Simulation summary

Rb2PtS2 (Immm) by r²SCAN+rVV10 => average LO phonon energy 19 meV, static dielectric constant ε_0 in the Fröhlich polaron model 7.9
trigonal Se (#152) by r²SCAN+rVV10 => average LO phonon energy 17 meV, static dielectric constant ε_0 in the Fröhlich polaron model 11.6
Ca3PbS4 (R-3m) by r²SCAN+rVV10 => average LO phonon energy 32 meV, static dielectric constant ε_0 in the Fröhlich polaron model 17.6
NdTeF (P4/nmm) by r²SCAN+rVV10 => average LO phonon energy 30 meV, static dielectric constant ε_0 in the Fröhlich polaron model 17.2